Calculated properties

K2Mg2AsP in P4mm; HSE06; calculated direct gap E_g^dir 2.31 eV; bandgap calculated with spin–orbit coupling (SOC) 2.21 eV